DFT results

When a La-on-Hf substitution in scheelite hafnium germanate (on 1 of 4 sublattice sites) is calculated with r2SCAN+D3(BJ)-ATM, the total magnetic moment per cell is 1 Bohr magnetons and the largest atomic spin magnetic moment is 0.229 Bohr magnetons.

When an As-on-Se substitution (site 1 of 3) in trigonal ZrSn$_{4}$S$_{7}$Se$_{3}$ (P3m1) (on 1 of 9 sublattice sites) is calculated with rVV10 (remark: doubtful: the moment doesn't fit the electron count, so bands are partly filled on this k-mesh), the total magnetic moment per cell is 0.738 Bohr magnetons and the largest atomic spin magnetic moment is 0.181 Bohr magnetons.

We ran r2SCAN+rVV10 on Fe substituting for V in Y2VO5 (C2/c) (1 in 4) and found that its total magnetic moment per cell is 7 Bohr magnetons and its largest atomic spin magnetic moment is 3.624 Bohr magnetons.

We ran DFT (PBEsol) on a Pt-on-Al substitution (site 4 of 4) in kyanite (Al$_{2}$SiO$_{5}$) (on 1 of 8 sublattice sites) and found that its total magnetic moment per cell is 1 Bohr magnetons and its largest atomic spin magnetic moment is 0.537 Bohr magnetons.

When a neutral O interstitial defect in monoclinic Ca$_{2}$MnSnSe$_{4}$ (P2/m) (32-site supercell) is calculated with DFT (LDA), the total magnetic moment per cell is 20 Bohr magnetons and the largest atomic spin magnetic moment is 4.710 Bohr magnetons.

We ran r2SCAN+rVV10 on a Nb-on-Ge substitution in chalcopyrite zinc germanium arsenide (on 1 of 10 sublattice sites) and found that its total magnetic moment per cell is 1 Bohr magnetons and its largest atomic spin magnetic moment is 0.643 Bohr magnetons.

When Mn substituting for Ir in Ca2IrInN (P4/mmm) (1 in 6) is calculated with HSEsol (remark: doubtful), the total magnetic moment per cell is 3.955 Bohr magnetons.

We ran DFT (r2SCAN) on a neutral In vacancy in tetragonal Cs$_{2}$InF$_{5}$ (P4/mmm) (32-site supercell) and found that its total magnetic moment per cell is 3 Bohr magnetons and its largest atomic spin magnetic moment is 0.694 Bohr magnetons.

We ran DFT (r2SCAN) on a neutral Sr vacancy in rhombohedral Sr$_{3}$NiPtO$_{6}$ (R$\bar{3}$c) (44-site supercell) and found that its total magnetic moment per cell is 10 Bohr magnetons and its largest atomic spin magnetic moment is 1.865 Bohr magnetons.

When a Fe-on-Pd substitution in CsCl-type PdIn (12.5% Fe doping) is calculated with mTASK (remark: doubtful), the total magnetic moment per cell is 2.579 Bohr magnetons.

We ran DFT (PBEsol) on a Sb-on-S substitution (next to 4 Zn) in monoclinic ordered Cd$_{0.4}$Zn$_{0.6}$S (Cm) (on 1 of 15 sublattice sites) (remark: doubtful) and found that its total magnetic moment per cell is 0.309 Bohr magnetons and its largest atomic spin magnetic moment is 0.059 Bohr magnetons.

When Cl substituting for Se in MgPb2S2Se (P3m1) (1 in 4) is calculated with DFT (LDA) (remark: doubtful), the total magnetic moment per cell is 0.203 Bohr magnetons and the largest atomic spin magnetic moment is 0.009 Bohr magnetons.

We ran HSEsol on neutral antisite Fe on the Ti sublattice in trigonal Ti$_{3}$FeAl$_{3}$Si$_{2}$ (P31m) (27-site supercell) (remark: doubtful) and found that its total magnetic moment per cell is 2.493 Bohr magnetons.

When a neutral In vacancy (site 2 of 5) in In5NP4 (Cm) (30-atom cell) is calculated with DFT (LDA) (remark: doubtful: the moment doesn't fit the electron count, so bands are partly filled on this k-mesh), the total magnetic moment per cell is 0.775 Bohr magnetons and the largest atomic spin magnetic moment is 0.169 Bohr magnetons.

We ran mBEEF on Bi substituting for Hf in BaB2HfO6 (R-3) (1 in 4) and found that its total magnetic moment per cell is 1 Bohr magnetons and its largest atomic spin magnetic moment is 0.220 Bohr magnetons.

We ran DFT (PBEsol) on As substituting for Se (next to 3 Ba, 2 Ca and 1 Sr) in Ba2SrCaSe4 (P2/m) (1 in 24) and found that its total magnetic moment per cell is 1 Bohr magnetons and its largest atomic spin magnetic moment is 0.497 Bohr magnetons.

We ran r2SCAN+D3(BJ)-ATM on a neutral S vacancy (next to 2 Ba and 4 Sr) in orthorhombic ordered Ba$_{0.25}$Sr$_{0.75}$S (Cmmm) (48-site supercell) (remark: doubtful: the moment doesn't fit the electron count, so bands are partly filled on this k-mesh) and found that its total magnetic moment per cell is 0.750 Bohr magnetons and its largest atomic spin magnetic moment is 0.020 Bohr magnetons.

When an O-on-F substitution (3-fold site) in triclinic nickel tetrafluoride (P$\bar{1}$) (on 1 of 28 sublattice sites) is calculated with DFT (LDA), the total magnetic moment per cell is 15 Bohr magnetons and the largest atomic spin magnetic moment is 1.731 Bohr magnetons.

We ran LDA+U on a vanadium-on-Ti substitution in tetragonal PTO (P4mm) (12.5% V doping) and found that its total magnetic moment per cell is 1 Bohr magnetons and its largest atomic spin magnetic moment is 0.976 Bohr magnetons.

We ran PBEsol+SOC on a Fe-on-Si substitution in B20 ruthenium monosilicide (on 1 of 16 sublattice sites) and found that its total magnetic moment per cell is 3.991 Bohr magnetons, its largest atomic spin magnetic moment is 2.855 Bohr magnetons and its largest absolute orbital contribution to an atom's magnetic moment is 0.059 Bohr magnetons.

When a Zn-on-Ga substitution in cubic K$_{2}$LiGaF$_{6}$ (Fm$\bar{3}$m) (on 1 of 4 sublattice sites) is calculated with RS-DDH, the total magnetic moment per cell is 1 Bohr magnetons and the largest atomic spin magnetic moment is 0.234 Bohr magnetons.

We ran r2SCAN+D3(BJ) on a Sb-on-Zn substitution in orthorhombic BeZnS$_{2}$ (Pna2$_{1}$) (on 1 of 8 sublattice sites) and found that its total magnetic moment per cell is 1 Bohr magnetons and its largest atomic spin magnetic moment is 0.327 Bohr magnetons.

We ran LAK on a neutral Mg vacancy (site 2 of 2) in Mg2ZrSnO6 (R3) (40-atom cell) and found that its total magnetic moment per cell is 2 Bohr magnetons and its largest atomic spin magnetic moment is 0.292 Bohr magnetons.

When a neutral F vacancy (next to 2 Ni) in a sheet of NiBi2F8 (33-atom cell) is calculated with r2SCAN+rVV10, the total magnetic moment per cell is 5 Bohr magnetons and the largest atomic spin magnetic moment is 1.745 Bohr magnetons.